Calculated properties

Mo(CH2CHCH2)Cp(CO) adsorbed on Mo(110)
functional: rev-vdW-DF2
remark: some starts fell apart, so it may be short-lived
shortest Mo_ads–Mo_surf distance: 2.68 angstrom
shortest C-Mo distance (adsorbate C, surface Mo): 2.20 angstrom
shortest H-Mo distance (adsorbate H, surface Mo): 2.12 angstrom
shortest O-Mo distance (adsorbate O, surface Mo): 2.15 angstrom
maximum C-C bond length within the adsorbate: 1.50 angstrom
longest Mo–C bond in the adsorbed species: 2.41 angstrom